Simulation summary

InSb, (110) film, about 9 Å thick, with P for the outermost Sb by GGA-PBEsol → calculated E_g^dir 0.513 eV
Ga4AlAs5 (space group I-4), neutral As vacancy (next to 4 Ga), 30-atom cell by GGA-PBEsol → average displacement of first-nearest-neighbor atoms away from the defect site -0.334 Å, maximum host-atom displacement Δr_max 0.373 Å
GeSe₂ (germanium diselenide) (space group P3̄m1), Al_Ge center, 1 in every 9 substituted by rev-vdW-DF2 → cell parameter a 3.612 Å, c lattice constant 6.054 Å, average bond length at the dopant site (6 nearest neighbors) 2.568 Å, atomic volume change ΔΩ/Ω_0 -0.640 %
NiFe (112̄0) (space group P6̄m2), t_film = 4.9 Å by GGA-PBE → electron work function 3.89 eV
fluorite cadmium fluoride (111), t_film = 15.9 Å by PET-MAD-S 1.6 (machine-learned potential) → surface energy per unit area 0.50 J/m²
NbAsP (100) (space group C2/m), t_film = 11.9 Å by r2SCAN meta-GGA → electronic density of states near the Fermi level (within about 0.2 eV) 0.255 states/eV per atom
Ag₂CuSb (010) (space group Pmn2₁), t_film = 10.3 Å by GGA-PBEsol → electronic density of states near the Fermi level (within about 0.2 eV) 0.295 states/eV per atom
cubic BaPtAs (001), t_film = 13.4 Å by BLYP (remark: doubtful: it includes the strain energy of another functional's geometry) → surface energy per unit area 0.45 J/m²
YAl₄N₅ (100) (space group C2/m), t_film = 8.7 Å by GGA-PBEsol → average distance from each atom to its closest neighbor 1.972 Å, distance between the top and bottom atomic planes of the slab 7.613 Å, minimum distance between any two atoms 1.882 Å
δ-hafnium nitride (110), t_film = 6.4 Å by GGA-PBE (remark: doubtful) → electronic density of states near the Fermi level (within about 0.2 eV) 0.392 states/eV per atom
BaFe₂PAs (100) (space group I4mm), t_film = 3.8 Å by GGA-PBEsol → average distance from each atom to its closest neighbor 2.420 Å, distance between the top and bottom atomic planes of the slab 3.953 Å, minimum distance between any two atoms 2.168 Å
AlBN₂ (010) (space group Cm), t_film = 6.7 Å by HSE06@PBE → ionization potential 5.76 eV
TiTaGe₂ (space group Amm2) by GGA-PBEsol (remark: without LO-TO splitting) → top zone-centre optical mode 313 cm-1
NbMoS₄ (space group Pmma), 2D form, 2-layer slab by rSCAN → electron work function 6.26 eV
SnBiSbTe4 (space group R3m), sheet, 2 layers by rev-vdW-DF2 (remark: doubtful) → EA 4.60 eV
BiSbSe2Te (space group Cm), S substituting for Se (site 1 of 4), 1 in 12 by r2SCAN+D3(BJ) → cell parameter a 7.224 Å, unit cell dimension b 12.51 Å, c lattice constant 10.13 Å, average bond length at the dopant site (3 nearest neighbors) 2.726 Å, atomic volume change ΔΩ/Ω_0 -0.514 %
ordered Sn₀.₅Ge₀.₅S₀.₅Te₀.₅ (space group R3m), Se_Te center, 1 in every 7 substituted by PBE0 → calculated width of the largest electronic gap close to E_F 1.327 eV, calculated E_gap (HOMO-LUMO) 1.327 eV
CoFe (010) (space group Cmmm), t_film = 12.1 Å by GGA-PBE → average distance from each atom to its closest neighbor 2.429 Å, distance between the top and bottom atomic planes of the slab 10.20 Å, minimum distance between any two atoms 2.382 Å
CsRbPtI6 (space group F-43m) by GGA-PBEsol → theoretical density 5.522 g/cm3, average distance from each atom to its closest neighbor 2.968 Å, cell parameter a 11.22 Å, average bond length from Cs to its 12 closest atoms 3.969 Å, average bond length from Rb to its 12 closest atoms 3.969 Å
cadmium metagermanate ilmenite (space group R3̄) by HSE06 hybrid DFT → calculated width of the largest electronic gap close to E_F 3.297 eV, calculated E_gap (HOMO-LUMO) 3.297 eV
BaPbHfSnO₆ (space group I4̄) by optB86b-vdW (remark: doubtful: it includes the strain energy of another functional's geometry) → enthalpy of mixing ΔH_mix from the I4̄2m end members BaPbHf₂O₆ and BaPbSn₂O₆ -18.05 meV per atom
ordered In₀.₅Ga₀.₅P₀.₂₅As₀.₇₅ (010) (space group Cm), t_film = 4.1 Å by GGA-PBEsol → EA 3.68 eV
BiSbSe₃ (100) (space group Pnma), t_film = 17.4 Å by optB86b-vdW (remark: doubtful: it includes the strain energy of another functional's geometry) → surface energy per unit area 0.25 J/m²
rhombohedral BiFeO3 (space group R3c) by WC (remark: not the ground state) → net magnetic moment μ 0.80 μ_B/atom [measured: BiFeO3 (perovskite): saturation moment per atom = 0.01 μB (in a saturating field, 5 K, weak ferromagnetism of canted antiferromagnet, epitaxial film, SQUID magnetometry)]
Ba₄SnPb₃S₈ (space group P1) by PET-OMat-S (machine-learned potential) → isotropic aggregate V_S 1.692 km/s, Debye temperature from elastic constants 177.1 K
rock-salt yttrium antimonide (space group Fm3̄m), Sbᵢ× center, 32-atom simulation cell by DFT-LDA → electronic density of states near the Fermi level (within about 0.4 eV) 0.315 states/eV per atom
Y2HfSiO7 (space group Cm), (010) surface, 9.2 Å film by GGA-PBEsol → surface energy per unit area 1.18 J/m²
ZrCl, S substituting for Cl in a sheet, 25% S by GGA-PBEsol (remark: doubtful) → electron work function 5.37 eV
MgZn₅O₆ (space group P3m1), V_O× center (site 1 of 6), 36-atom simulation cell by HSE06@PBE → calculated width of the largest electronic gap close to E_F 2.369 eV, calculated E_gap (HOMO-LUMO) 2.369 eV
Li₄PCl (112̄0) (space group R3̄m), t_film = 8.4 Å by GGA-PBE → ionization potential 3.97 eV
MgCuSn (space group F4̄3m) by GGA-PBEsol → cell parameter a 6.156 Å, theoretical density 5.882 g/cm3, average distance from each atom to its closest neighbor 2.665 Å, minimum distance between any two atoms 2.665 Å [measured: a = 6.22 Å]
Sc2InGaO6 (space group R3) by GGA-PBEsol → atomic volume 11.4 Å3/atom